Simulation summary

| Compound | Symmetry | System | Functional | Result |
|---|---|---|---|---|
| trigonal PtS3SeTa | P3m1, no. 156 | - | vdW-DF3-opt2 | electronic density of states near the Fermi level (within about 0.2 eV) 0.365 states/eV per atom |
| hexagonal Al2Zr | P6222, no. 180 | - | MS-B86bl | electronic density of states near the Fermi level (within about 0.2 eV) 1.180 states/eV per atom |
| orthorhombic BiSc5Se4 | Immm, no. 71 | - | optB88-vdW | electronic density of states near the Fermi level (within about 0.2 eV) 0.592 states/eV per atom |
| orthorhombic AlCa2Pt2 | Immm, no. 71 | uniaxial strain ∥ [001]: -1.5% | BLYP | electronic density of states near the Fermi level (within about 0.2 eV) 0.423 states/eV per atom; energy difference ΔE with respect to the unstrained lattice 1.228 meV per atom; longitudinal stress in uniaxial tension (+) or compression (−) -1.245 GPa |